Calculated properties

| Compound | Space group | Method | Remark | Calculated E_gap [eV] |
|---|---|---|---|---|
| Hf4ZrTiN4O6 | Cm | DFT-LDA | - | 2.1 |
| Ga2BiSbO8 | Immm | revTPSS | doubtful: the gap is so narrow that the bands may be crossed or inverted | 0.1 |